Calculated properties

L12 Cu<sub>3</sub>Pd, antimony substitutional on palladium, substitution level 1/8
functional: SOGGA
substitution energy: 0.22 eV

trigonal AgGaP<sub>2</sub>Se<sub>6</sub> (space group #163), germanium substitutional on gallium, substitution level 1/4
functional: r2SCAN+D3(BJ)
substitution energy: 1.23 eV

hexagonal GeHf<sub>3</sub>Nb<sub>3</sub>Si<sub>2</sub> (space group #189)
functional: PBEsol
formation energy: -0.54 eV per atom

tetragonal Pd<sub>2</sub>Rh<sub>5</sub>Ru (space group #139), neutral palladium vacancy defect, vs. pure elements, 32 atoms/cell
functional: optPBE-vdW
remark: doubtful: it includes the strain energy of another functional's geometry
formation energy: 1.27 eV

InGaAl5P7 (space group R3m), neutral Al-on-P antisite (site 5 of 7), 42-atom cell, from the pure elements
functional: BEEF-vdW
remark: doubtful: it includes the strain energy of another functional's geometry
formation energy: 4.21 eV

tetragonal Pd<sub>2</sub>Pt<sub>9</sub>Ti (space group #123), cadmium substitutional on palladium, substitution level 1/4
functional: PET-MAD-S 1.6 (machine-learned potential)
substitution energy: -0.97 eV

LiMnF4 (space group P21/c), (001) surface, 13.1 Å film
functional: r2SCAN
surface energy: 0.41 J/m²

Nb2AuC (space group R-3m)
functional: r2SCAN+SOC
density of states within about 0.4 eV of the Fermi level: 0.496 states/eV per atom

ScInZnSe3 (space group P21/m), (010) surface, 5.8 Å film
functional: HSE06
remark: doubtful: it includes the strain energy of another functional's geometry
surface energy: 0.46 J/m²

(100) tetragonal LaP<sub>2</sub>Rh<sub>2</sub> surface (space group #129), film thickness 10.4 Å
functional: vdW-DF3-opt2
density of states within about 0.2 eV of the Fermi level: 0.439 states/eV per atom

Cu8Ge (space group I4/mmm), (100) surface, 11.4 Å film
functional: HSE06
calculated band gap: 0.00 eV

hexagonal Mg<sub>5</sub>Ni (space group #189), cobalt substitutional on nickel, substitution level 1/6
functional: LAK
remark: doubtful: it includes the strain energy of another functional's geometry
substitution energy: 0.68 eV

rhombohedral CrTa<sub>7</sub> (space group #166)
functional: r2SCAN+rVV10
density of states within about 0.4 eV of the Fermi level: 1.187 states/eV per atom

Ta2RuPt (space group I4/mmm), Mo substituting for Ru, 1 in 8
functional: mBEEF
density of states within about 0.4 eV of the Fermi level: 0.747 states/eV per atom

(11-20) trigonal GaSc<sub>3</sub>Zn<sub>2</sub> surface (space group #164), film thickness 7.0 Å
functional: LDA
density of states within about 0.2 eV of the Fermi level: 0.939 states/eV per atom

rhombohedral Bi<sub>2</sub>GeS<sub>4</sub> (space group #166), atomically thin sheet, 1 monolayer
functional: HLE17
electron affinity: 6.12 eV